Computed values

monoclinic Ga₂Al₂Se₃S₃ (Cm) / rev-vdW-DF2 (remark: doubtful: it includes the strain energy of another functional's geometry) / energy of mixing from GaAlS3 and GaAlSe3 in the Cm structure 6.167 meV/atom